DFT results

Within r2SCAN+SOC, Mg2Te3 in C2/c, no. 15 is found to have a spin splitting ΔEVB of 0.00 meV, a valence-band linear Rashba/Dresselhaus spin-splitting coefficient of 0.00 eV Å, a spin-orbit-induced spin splitting in the conduction band of 0.00 meV and a k-linear conduction-band spin-splitting coefficient of 0.00 eV Å.